Simulation summary

When hexagonal Ti4C2GeAl (P-6m2) is calculated with r²SCAN, the atomic volume is 13.6 A^3/atom.